Computed values

We ran DFT (r2SCAN) on triclinic Ga2S3Se9Y6 [P1, #1] (remark: doubtful) and found that its reciprocal of the direction-averaged inverse hole effective mass is 0.557 m₀.